First-principles data

HfZrO4 (hafnium zirconate) (space group Pc), gallium dopant on a hafnium site adjacent to a gallium dopant on a hafnium site, polar orthorhombic phase, Hf and Zr in alternate (001) planes, charge -1, spin 1/2, about C1 symmetry, nucleus: Hf with 7 O at 2.04 to 2.31 Å, 3.6 Å from the atom with the most spin | r²SCAN on HSE06 geometries (remark: this charge is never the stable one; the isotropic part lacks core polarization) | isotropic ¹⁷⁷Hf hyperfine coupling a: -9.15 MHz | axial ¹⁷⁷Hf hyperfine coupling b (A∥ = a + 2b): 0.56 MHz
baddeleyite-type hafnium(IV) oxide, oxygen vacancy adjacent to a sulfur dopant on an oxygen site, charge -1, spin 1/2, on the O site with 3 Hf at a mean 2.08 Å and the O site with 3 Hf at a mean 2.08 Å, about C1 symmetry, nucleus: Hf with 6 O at 2.04 to 2.31 Å and 1 S at 2.40 Å, 4.46 Å from the atom with the most spin | HSE06 (remark: hardly checked against measurements for such a metal; this charge is never the stable one; the orbital term is left out, and may be large; the isotropic part lacks core polarization) | isotropic ¹⁷⁷Hf hyperfine coupling a: 23.8 MHz | axial ¹⁷⁷Hf hyperfine coupling b (A∥ = a + 2b): 1.31 MHz